| Crystal | System | Functional | Remark | E_B(Hf 4f7/2) − E_B(substrate Hf 4f7/2) [eV] |
|---|---|---|---|---|
| fluorinated monoclinic HfO2(-111), with 18.3 F per nm² | surface Hf atom (bonded to 3 O and 4 F; 2.2 Å below the surface's top heavy atom; one of 3 alike) | HSE06 ΔSCF on r²SCAN+rVV10 geometries | its lab check passed, but had no case like this; the surface is metastable, as it has a lower form; less sure for a transition metal in a compound | 0.96 |